Calculated properties

- bismuth disulfide (space group C2/m), substitutional Pb impurity at the Bi site (site 1 of 2), 1-in-12 replacement: r²SCAN+D3(BJ) lattice parameter a 15.74 angstrom, b 4.026 angstrom, c-axis lattice parameter 11.39 angstrom, average of the 5 shortest interatomic distances from the doping site 2.911 angstrom, relative change in mean atomic volume -0.195 %
- Be1 Sb2 Si1 (space group I-42d), substitutional Ge impurity at the Si site, 25% Ge-doped: DFT-HSE06 lattice parameter a 5.810 angstrom, c-axis lattice parameter 11.63 angstrom, average of the 4 shortest interatomic distances from the doping site 2.634 angstrom, relative change in mean atomic volume 0.820 %
- Hf2 Mg2 Pt3 (space group R-3m): DFT-r2SCAN lattice parameter a 4.601 angstrom, c-axis lattice parameter 21.66 angstrom, volumetric mass density 12.43 g/cc, mean distance to the closest neighbouring atom 2.736 angstrom, minimum interatomic distance 2.715 angstrom
- Ag1 C1 N1 O1 (space group Cmcm), substitutional Cl impurity at the O site, 8.33% Cl-doped: rVV10 lattice parameter a 3.680 angstrom, b 11.09 angstrom, c-axis lattice parameter 6.134 angstrom, ⟨dNN⟩ at the dopant site 2.650 angstrom, relative change in mean atomic volume 2.179 %
- Al5PSb4 (space group I-4): DFT-r2SCAN lattice parameter a 9.530 angstrom, c-axis lattice parameter 6.032 angstrom
- ordered CdS0.5Te0.5 (space group P3m1): DFT-HSE06 lattice parameter a 4.405 angstrom, c-axis lattice parameter 21.56 angstrom
- Al4 Co1 Cu2 Ru1 (space group P4mm), substitutional Cd impurity at the Al site (next to 6 Al, 4 Co and 4 Cu), 1-in-16 replacement: DFT-r2SCAN lattice parameter a 2.974 angstrom, c-axis lattice parameter 11.65 angstrom, average of the 14 shortest interatomic distances from the doping site 2.771 angstrom, relative change in mean atomic volume 1.573 %
- Al2 Ca2 Se5 (space group P-3m1): r²SCAN+D3(BJ) lattice parameter a 3.999 angstrom, c-axis lattice parameter 16.66 angstrom
- wurtzite-stannite MgCu2SiS4, substitutional Pt impurity at the Cu site, 12.5% Pt-doped: DFT-r2SCAN lattice parameter a 7.496 angstrom, b 6.483 angstrom, c-axis lattice parameter 6.189 angstrom, average of the 4 shortest interatomic distances from the doping site 2.493 angstrom, relative change in mean atomic volume 0.842 %
- tetragonal SrTiO3 (space group I4/mcm), Cl substituting for O (4-fold site), 1 in 24: DFT-r2SCAN lattice parameter a 5.604 angstrom, c-axis lattice parameter 7.853 angstrom, average of the 2 shortest interatomic distances from the doping site 2.309 angstrom, relative change in mean atomic volume 3.452 %
- V2AlC MAX phase (space group P63/mmc), Zr substituting for V, 1 in 16: DFT-r2SCAN lattice parameter a 2.910 angstrom, c-axis lattice parameter 13.24 angstrom, average of the 3 shortest interatomic distances from the doping site 2.195 angstrom, relative change in mean atomic volume 2.844 %
- ordered In0.5Ga0.5AlO3 (space group C2/c): DFT-HSE06 lattice parameter a 8.805 angstrom, b 10.15 angstrom, c-axis lattice parameter 5.743 angstrom, volumetric mass density 4.787 g/cc, mean distance to the closest neighbouring atom 1.845 angstrom, angle β between the conventional lattice vectors a and c 115.3 deg